r2SCAN+rVV10 predicts that strontium arsenide (Sr3As4) (space group Fdd2, No. 43) has a nearest neighbours (As–As) of 2.47 Å and a nearest neighbours (Sr–As) of 3.14 Å.

r2SCAN+rVV10 with HSE06 band edges predicts that the F_Se defect in ordered AgInSe0.5S1.5 (space group C2, No. 5) (growth conditions giving the lowest defect formation energy) has a formation energy with Fermi level in mid gap of 1.08 eV.